Simulation summary

Within HSE06 (partly with r²SCAN force constants) + T-matrix and Boltzmann transport, Ni on In's site in bixbyite In2O3 in Ia-3 (S6-symmetric In site, charge +1, no free-carrier scattering, 1e20 defects/cm³) (remark: the same calculation in r2SCAN missed its lab check on dopants that give free carriers; the defect's scattering is probably a little low; the change in the bonds probably reaches beyond the atoms calculated) is found to have a κ_lat at room temperature with the defect modeled as a pure force-constant perturbation of 12.1 W m⁻¹ K⁻¹.

The point defect Bi(Si) in zinc-blende GeSi in #216 (ordered model, q = +1, n_def = 1×10²⁰ cm⁻³, without phonon-carrier scattering) was studied in PBEsol (partly with r²SCAN force constants) + T-matrix and Boltzmann transport (remark: the same calculation in r2SCAN missed its lab check on dopants that give free carriers; from a small supercell, whose images affect the defect strongly; the real, disordered material conducts heat much less well), where its lattice thermal conductivity κL at room temperature in the mass-only approximation for defect scattering equals 38.3 W m⁻¹ K⁻¹ and its κ_lat at room temperature with the defect modeled as a pure force-constant perturbation equals 74.3 W m⁻¹ K⁻¹.

Within PBEsol (partly with r²SCAN force constants) + T-matrix and Boltzmann transport, the point defect Sb(B) in zinc-blende boron phosphide (q = +2, without phonon-carrier scattering) (remark: the same calculation in r2SCAN missed its lab check on dopants that give free carriers; from a small supercell, whose images affect the defect strongly) is found to have a κph (T = 300 K, n_def = 1 × 10¹⁷ cm⁻³) of 487 W m⁻¹ K⁻¹, a κph (T = 300 K, n_def = 1 × 10¹⁸ cm⁻³) of 445 W m⁻¹ K⁻¹, a 300 K lattice thermal conductivity at a defect density of 1E19 cm-3 of 323 W m⁻¹ K⁻¹, a lattice thermal conductivity at room temperature for a defect concentration of 1 × 10²⁰ cm⁻³ of 139 W m⁻¹ K⁻¹ and a phononic thermal conductivity at room temperature with 1 × 10²¹ defects per cubic centimetre of 39.6 W m⁻¹ K⁻¹.

Within HSE06 (partly with r²SCAN force constants) + T-matrix and Boltzmann transport, the point defect Cr(Si) in silicon-I (charge state 0, 2 unpaired spins, defect concentration 1e20 cm⁻³) (remark: the same calculation in r2SCAN missed its lab check; leaves out scattering by the defect's spin or reorientation; from a small supercell, whose images affect the defect strongly) is found to have a kL (T = 300 K, boundary scattering length 20 nm) of 13.0 W m⁻¹ K⁻¹, a kL (T = 300 K, boundary scattering length 100 nm) of 24.5 W m⁻¹ K⁻¹ and a kL (T = 300 K, boundary scattering length 1000 nm) of 39.4 W m⁻¹ K⁻¹.

Within HSE06 (partly with r²SCAN force constants) + T-matrix and Boltzmann transport, the point defect In(Al) in aluminum antimonide in #216 (with 1 × 10²⁰ cm⁻³ of charge-neutral defects) (remark: the same calculation in r2SCAN missed its lab check) is found to have a kL (T = 300 K, boundary scattering length 20 nm) of 5.33 W m⁻¹ K⁻¹, a kL (T = 300 K, boundary scattering length 100 nm) of 12.0 W m⁻¹ K⁻¹ and a kL (T = 300 K, boundary scattering length 1000 nm) of 22.8 W m⁻¹ K⁻¹.

Within r²SCAN + T-matrix and Boltzmann transport, the point defect Si(Ga) in cubic gallium phosphide (net charge +1 per defect, number density 1 x 10^20/cm^3, scattering by free charge carriers excluded) (remark: this method missed its lab check on dopants that give free carriers; the defect's scattering is probably a little low) is found to have a κ_lat at room temperature with the defect modeled as a pure force-constant perturbation of 90.0 W m⁻¹ K⁻¹.

The point defect C(O) in wurtzite zinc oxide in #186 (uncharged, 2 unpaired electrons per defect, mean over crystal directions) was studied in r²SCAN + T-matrix and Boltzmann transport (remark: this method missed its lab check; leaves out scattering by the defect's spin or reorientation; the change in the bonds probably reaches beyond the atoms calculated), where its κph (T = 300 K, n_def = 1 × 10¹⁷ cm⁻³) equals 48.1 W m⁻¹ K⁻¹, its κph (T = 300 K, n_def = 1 × 10¹⁸ cm⁻³) equals 47.9 W m⁻¹ K⁻¹, its 300 K lattice thermal conductivity at a defect density of 1E19 cm-3 equals 46.2 W m⁻¹ K⁻¹, its lattice thermal conductivity at room temperature for a defect concentration of 1 × 10²⁰ cm⁻³ equals 36.0 W m⁻¹ K⁻¹ and its phononic thermal conductivity at room temperature with 1 × 10²¹ defects per cubic centimetre equals 15.7 W m⁻¹ K⁻¹.

The point defect Y(Si) in 4H-silicon carbide (4H polytype, quasicubic silicon site, -1 charge state, defect density 1 × 10²⁰ cm⁻³, without phonon-electron scattering, orientational average) was studied in HSE06 (partly with r²SCAN force constants) + T-matrix and Boltzmann transport (remark: the same calculation in r2SCAN missed its lab check on dopants that give free carriers; the defect's scattering is probably a little low; from a small supercell, whose images affect the defect strongly), where its kL (T = 300 K, boundary scattering length 20 nm) equals 25.9 W m⁻¹ K⁻¹, its kL (T = 300 K, boundary scattering length 100 nm) equals 54.5 W m⁻¹ K⁻¹ and its kL (T = 300 K, boundary scattering length 1000 nm) equals 85.8 W m⁻¹ K⁻¹.

Within r²SCAN + T-matrix and Boltzmann transport, the point defect W(Ga) in zinc-blende gallium arsenide (defect charge +1, spin moment 2 μB, phonon-electron scattering not included) (remark: this method missed its lab check on dopants that give free carriers; the defect's scattering is probably a little low; leaves out scattering by the defect's spin or reorientation) is found to have a κph (T = 300 K, n_def = 1 × 10¹⁷ cm⁻³) of 42.5 W m⁻¹ K⁻¹, a κph (T = 300 K, n_def = 1 × 10¹⁸ cm⁻³) of 42.2 W m⁻¹ K⁻¹, a 300 K lattice thermal conductivity at a defect density of 1E19 cm-3 of 39.1 W m⁻¹ K⁻¹, a lattice thermal conductivity at room temperature for a defect concentration of 1 × 10²⁰ cm⁻³ of 26.0 W m⁻¹ K⁻¹ and a phononic thermal conductivity at room temperature with 1 × 10²¹ defects per cubic centimetre of 10.3 W m⁻¹ K⁻¹.

The point defect Zn(Si) in β-silicon nitride in #176 (defect charge -2, conc. 1E20 cm-3, w/o free-carrier scattering, directional avg.) was studied in HSE06 (partly with r²SCAN force constants) + T-matrix and Boltzmann transport (remark: the same calculation in r2SCAN missed its lab check on dopants that give free carriers; may not be converged in the phonon mesh; this method makes the pure crystal's conductivity far too high), where its lattice thermal conductivity κL at room temperature in the mass-only approximation for defect scattering equals 133 W m⁻¹ K⁻¹.

Within PBEsol (partly with r²SCAN force constants) + T-matrix and Boltzmann transport, a vanadium substitutional on Zn in indium gallium zinc oxide in #160 (orientationally averaged, ordered configuration, 1×10²⁰ cm⁻³ defects in the +3 charge state, without scattering by free carriers) (remark: the same calculation in r2SCAN missed its lab check on dopants that give free carriers; the defect's scattering is probably a little low; the real, disordered material conducts heat much less well) is found to have a κ_lat at room temperature with the defect modeled as a pure force-constant perturbation of 16.8 W m⁻¹ K⁻¹.

Within HSE06 (partly with r²SCAN force constants) + T-matrix and Boltzmann transport, the point defect Sn(B) in cubic boron nitride (net charge +1 per defect, number density 1 x 10^20/cm^3, scattering by free charge carriers excluded) (remark: the same calculation in r2SCAN missed its lab check on dopants that give free carriers; the defect's scattering is probably a little low; from a small supercell, whose images affect the defect strongly) is found to have a kL (T = 300 K, boundary scattering length 20 nm) of 57.7 W m⁻¹ K⁻¹, a kL (T = 300 K, boundary scattering length 100 nm) of 140 W m⁻¹ K⁻¹ and a kL (T = 300 K, boundary scattering length 1000 nm) of 231 W m⁻¹ K⁻¹.

Within r²SCAN + T-matrix and Boltzmann transport, the point defect B(Mg) in periclase (magnesium oxide) (off-centre B configuration, q = +1, n_def = 1 × 10^20 cm^-3, phonon–electron scattering omitted) (remark: this method missed its lab check on dopants that give free carriers) is found to have a lattice thermal conductivity κL at room temperature in the mass-only approximation for defect scattering of 51.4 W m⁻¹ K⁻¹.

The point defect Al(i) in diamond (carbon) (q = -1, without phonon-carrier scattering) was studied in HSE06 (partly with r²SCAN force constants) + T-matrix and Boltzmann transport (remark: the same calculation in r2SCAN missed its lab check on dopants that give free carriers; rough, as it's largely extrapolated to long waves; from a small supercell, whose images affect the defect strongly), where its phononic thermal conductivity at room temperature with 1 × 10²¹ defects per cubic centimetre equals 203 W m⁻¹ K⁻¹.

The point defect Ti(Al) in w-aluminum nitride (defect charge +1, conc. 1E20 cm-3, w/o free-carrier scattering, directional avg.) was studied in r²SCAN + T-matrix and Boltzmann transport (remark: this method missed its lab check on dopants that give free carriers; the defect's scattering is probably a little low), where its kL (T = 300 K, boundary scattering length 20 nm) equals 32.0 W m⁻¹ K⁻¹, its kL (T = 300 K, boundary scattering length 100 nm) equals 75.0 W m⁻¹ K⁻¹ and its kL (T = 300 K, boundary scattering length 1000 nm) equals 142 W m⁻¹ K⁻¹.

Within r²SCAN + T-matrix and Boltzmann transport, Sn on Hf's site in monoclinic HfO2 in P21/c (charge -2, no free-carrier scattering, 1e20 defects/cm³, averaged over directions) (remark: this method missed its lab check on dopants that give free carriers; the defect's scattering is probably a little low; the host's anharmonic force constants fit less well than usual) is found to have a κ_lat at room temperature with the defect modeled as a pure force-constant perturbation of 10.3 W m⁻¹ K⁻¹.